{"compound": "gas-phase ion-pair formation e⁻ + MoCl(PMe3)2 → Mo(PMe3)2⁺ + Cl⁻ + e⁻", "method": "ωB97M-V//ωB97X-D3(BJ)", "remark": "not checked against measurements", "thermochemical threshold E_th(0 K) [eV]": 5.33}
{"compound": "dissociative attachment process e + VH4 → H + VH3⁻ in the gas phase", "method": "PBE0-D3(BJ)//ωB97X-D3(BJ)", "remark": "not checked against measurements", "thermochemical threshold E_th(0 K) [eV]": 0.06}